## monoclinic ScMg5Pd6 (space group No. 10)
r²SCAN results
electrons per atom (filled shells, Sc 3d): 1.8
band centre from the Fermi level (filled shells, Sc 3d): -2.80 eV
electrons per atom (filled shells, Pd 4d): 9.6
band centre from the Fermi level (filled shells, Pd 4d): -3.34 eV

## tetragonal MgPt2 (space group No. 141)
r²SCAN results
electrons per atom (filled shells, Pt 5d): 9.2
band centre from the Fermi level (filled shells, Pt 5d): -3.12 eV

## tetragonal Sc2FeCuC (space group No. 123)
r²SCAN results
electrons per atom (filled shells, C 2p): 3.6
band centre from the Fermi level (filled shells, C 2p): -3.49 eV

## PaPdPN (space group P4/nmm)
r²SCAN results
electrons per atom (filled shells, Pa 6d): 2.2
band centre from the Fermi level (filled shells, Pa 6d): -4.25 eV
electrons per atom (filled shells, Pa 5f): 1.6
band centre from the Fermi level (filled shells, Pa 5f): -2.17 eV
electrons per atom (filled shells, Pd 4d): 9.2
band centre from the Fermi level (filled shells, Pd 4d): -3.76 eV

## tetragonal SrTi2Nb2O6 (space group No. 123)
r2SCAN+U results
electrons per atom (filled shells, Ti 3d): 2.2
band centre from the Fermi level (filled shells, Ti 3d): -4.16 eV
electrons per atom (filled shells, Nb 4d): 3.6
band centre from the Fermi level (filled shells, Nb 4d): -3.08 eV
electrons per atom (filled shells, O 2p): 5.0
band centre from the Fermi level (filled shells, O 2p): -5.40 eV

## trigonal Zr4Ga2CN (space group No. 164)
r²SCAN results
electrons per atom (filled shells, Zr 4d): 2.8
band centre from the Fermi level (filled shells, Zr 4d): -2.65 eV
electrons per atom (filled shells, Ga 4s): 1.2
band centre from the Fermi level (filled shells, Ga 4s): -5.97 eV
electrons per atom (filled shells, Ga 4p): 2.2
band centre from the Fermi level (filled shells, Ga 4p): -2.12 eV

## monoclinic C12H16Cl2CuN4O4 (space group No. 14)
r2SCAN+rVV10 results
electrons per atom (filled shells, N 2p): 3.8
band centre from the valence band top (filled shells, N 2p): -5.79 eV
electrons per atom (filled shells, H 1s): 0.5
band centre from the valence band top (filled shells, H 1s): -6.87 eV
electrons per atom (filled shells, Cu 3d): 9.2
band centre from the valence band top (filled shells, Cu 3d): -2.07 eV

## cubic Sc6Al2CO (space group No. 225)
r²SCAN results
electrons per atom (filled shells, O 2p): 5.0
band centre from the Fermi level (filled shells, O 2p): -6.90 eV